BaLaNO (R3m), -0.8% biaxial strain in the (0001) plane / HSE06 / volume 19.5 A^3/atom
monoclinic ScInTa2O8 (P2) / HSE06 / calculated minimum direct energy gap 5.408 eV
Mg3Pd4Cd2 (P-3m1) / HSE06 / volume 17.0 A^3/atom
tetragonal Rb2PbF2I4 (I4/mmm) / SCAN+rVV10 (remark: doubtful: it includes the strain energy of another functional's geometry) / formation energy per atom -1.53 eV per atom
Fe2Ni12GaSn (I4/mmm) / PET-OMat-S (machine-learned potential) / G_VRH 81.41 GPa / polycrystalline Young's modulus (Hill) 212.0 GPa / elastic stiffness coefficient c11 302.6 GPa / elastic stiffness coefficient c12 87.62 GPa / elastic stiffness coefficient c13 146.0 GPa / elastic stiffness coefficient c33 239.9 GPa
orthorhombic SrAuSn2 (Cmcm), -2% [100] uniaxial strain / r2SCAN / DOS within ~0.2 eV of E_F 0.318 states/eV per atom / E(ε) − E(0) 1.444 meV per atom / σ (uniaxial, tension positive) -0.731 GPa
monoclinic Si2H8N2 (P2_1/c) / HSE06+D3 / CBM effective mass 0.66 m0
orthorhombic La3Rh4Sn4 (Immm) / PBEsol / DOS within ~0.4 eV of E_F 0.656 states/eV per atom
rhombohedral Pb4STe3 (R-3m), biaxially strained by +1.5% in the (0001) plane / r2SCAN / CBM effective mass 0.53 m0
Rb2LiScH6 (Fm-3m) / PBEsol (remark: without LO-TO splitting) / highest optical phonon frequency at Γ 1314 cm⁻¹
tetragonal MgCu2SiS4 (I-42m) / N12 / min. optical phonon freq. at Γ (imag. as negative) 93.54 cm⁻¹ / one-third of the trace of the high-frequency dielectric tensor 5.915 / directionally averaged long-wavelength refractive index 2.432 / refractive index difference n_e − n_o 0.090
Mn5Pt4Au (P4/mmm), spins alternating (110) planes / PBEsol / DOS within ~0.4 eV of E_F 0.777 states/eV per atom / maximum atom-resolved spin moment 3.631 μ_B / total energy relative to the ferromagnetically initialized calculation -264.7 meV per Mn atom